DFT results

1. potassium hexafluorobismuthate (KBiF6) (Ia-3, No. 206), neutral vacant Bi site, 32-atom cell: PBEsol+D3(BJ) calculated largest Eg near the Fermi energy 1.185 eV, calculated HOMO-LUMO gap 0.000 eV
2. Pb2CGe(11-20) (R3m, No. 160), 6.6 Å film: r2SCAN+SOC (remark: doubtful) DOS near EF (about ±0.2 eV) 0.416 states/eV per atom